DFT results

[r2SCAN] In_Si at the NiSi2(110)/Si(110) interface, 1.59×10¹⁴ cm⁻² (remark: an idealized interface; this method failed its lab check): segregation energy from bulk Si = -1.03 eV, impurity segregation energy (interface minus bulk NiSi2) = -0.31 eV, partitioning energy (bulk NiSi2 minus bulk Si) = -0.73 eV, dopant-induced shift of the electron Schottky barrier = 0.05 eV